First-principles data

wurtzite GaN (space group P63mc), Cd on Ga's site next to In on Ga's site, charge +1, spin 1, about C1 symmetry, nucleus: Ga with 4 N at 1.93 to 1.94 Å, 3.89 Å from the atom with the most spin | HSE06 (remark: the sign means little, as η is near 1) | nuclear quadrupole coupling constant (NQCC) of gallium-69 7.30 MHz | EFG asymmetry parameter η 0.92